Computed values

compound; space group; method; remark; formation energy per atom [eV atom⁻¹]
orthorhombic Co₂FeNi₅; Cmmm; DFT-HSE06; doubtful: it includes the strain energy of another functional's geometry; -0.13
tetragonal AgCuIn₄Ni₆; I4/mmm; BEEF-vdW; -; -0.01
tetragonal AuEuFTe; P4/nmm; SevenNet-l3i5 (machine-learned potential); -; -1.81
Co3Ni2Cu2; C2/m; MACE-MPA-0 (machine-learned potential); -; 0.05
TiRhCoZn; F-43m; WC; doubtful: it includes the strain energy of another functional's geometry; -0.56
Rb2K2AgAuSb2; Pm; DFT-r2SCAN; -; -0.55
monoclinic Au₃BiInSb; P2₁/m; DFT-PBEsol; -; -0.07
tetragonal LaOSnSr₂; P4/mmm; DFT-HSE06; -; -1.50
monoclinic Pt₂Se₄Te₂Zr; Cm; BEEF-vdW; -; -0.59
LaCuAg3Si2; Amm2; DFT-r2SCAN; -; -0.31
Ti2Rh2Co2ZnAl; P-4m2; MS0; doubtful: it includes the strain energy of another functional's geometry; -0.76
monoclinic Ga₄GeSe₃; P2/c; DFT-PBEsol; -; -0.30
Cu3AsTe4; Pmn21; DFT-r2SCAN; doubtful: it includes the strain energy of another functional's geometry; -0.06
tetragonal CaSn₂Zn₂; I4/mmm; DFT-r2SCAN; doubtful: it includes the strain energy of another functional's geometry; -0.27
tetragonal CGaSc₂Y; P4/mmm; DFT-r2SCAN; -; -0.75
rhombohedral BaCuGaPd; R3m; SevenNet-0 (machine-learned potential); -; -0.49
MoNbSe2Te2; P3m1; DFT (LDA); doubtful: it includes the strain energy of another functional's geometry; -0.43
tetragonal Ir₂PdSi₂; P4/mbm; DFT-PBEsol; -; -0.60
rhombohedral O₈Ru₃Ta; R3̄; DFT-r2SCAN; -; -1.55
AgIn2BiSe2; I-4m2; r2SCAN+SOC; -; -0.32
trigonal As₆Ga₂Sb₃Sc; P3m1; HSE06+D3(BJ); doubtful: it includes the strain energy of another functional's geometry; -0.07
monoclinic Al₂In₄NSb₅; Pm; DFT-PBEsol; -; 0.05
monoclinic HgMg₂Se₄Sn; C2/m; MS1; doubtful: it includes the strain energy of another functional's geometry; -0.70
monoclinic MgRhSi₂; P2₁/m; PET-OMat-S (machine-learned potential); -; -0.47